## Lu2GeO5 (C2/c)
r2SCAN results
aa component of the lattice thermal conductivity tensor at room temperature (BTE with r2SCAN force constants): 2.80 W/m-K
lattice contribution to the thermal conductivity along b at room temperature (Boltzmann transport, r2SCAN meta-GGA): 2.67 W/m-K
lattice thermal conductivity along [001] at room temperature obtained by solving the BTE with r2SCAN force constants: 2.36 W/m-K
κ-weighted median phonon MFP (r2SCAN, BTE, 300 K): 24.0 nm
average LTC at room temperature excluding isotope scattering, from r2SCAN Boltzmann transport calculations: 2.59 W/m-K
r2SCAN BTE 4ph share of heat-carrying phonon scattering at room temperature: 10.2 %

## rhombohedral barium metatitanate (R3m)
the Bethe-Salpeter equation (on r2SCAN's bands) results
S_1 exciton binding energy (BSE): 0.539 eV
energy offset ΔE of the lowest optically bright exciton from the lowest singlet state: 59 meV
splitting between the lowest singlet and the first non-dark singlet: 8 meV
total oscillator strength f_tot of the first bright exciton: 1.56 per nm³
oscillator strength of the first bright exciton along its strongest polarization direction: 2.3 per nm³
singlet–triplet exchange splitting of the lowest exciton: 206.4 meV

## Ti2CN (R-3m)
r2SCAN, from the optical spectrum results
plasma frequency ω_p of the free electrons: 6.32 eV

## Hg2ZnTe2S (Cmc21)
HSE06 results
calculated E_gap: 0.79 eV

## ErBiO3 (Pnma)
HSE06 results
cell volume per atom: 14.7 A^3/atom

## L21 Ni2TaAl
revTPSS results
magnetic moment per atom: 0.00 Bohr magnetons per atom

## Ho6ScSe8 (Fm-3m)
r2SCAN results
plasma energy ħω_p (r2SCAN): 4.39 eV
line resistivity at 8 nm linewidth and 300 K (square cross-section, r2SCAN): 44.8 μΩ cm
ρ_ph(77 K) from Ziman's resistivity formula: 7.18 μΩ cm
r2SCAN Drude scattering time τ at room temperature: 7.1 fs
r2SCAN relative temperature coefficient of the electron-phonon resistivity, d(ln ρ)/dT, at room temperature: 0.347 % per K
resistivity ratio of the least conductive to the most conductive direction at the r2SCAN level: 1.00

## Ba3IrO7 (P4/mbm)
r2SCAN results
E_f: -1.97 eV atom⁻¹